With r2SCAN+D3(BJ), we obtain for a substitutional As impurity at the Ge site (AsGe) in tetragonal Hf2PdGe2 in No. 127 (1 of 12 replaced) a density of states within about 0.4 eV of the Fermi level of 0.366 states/eV per atom.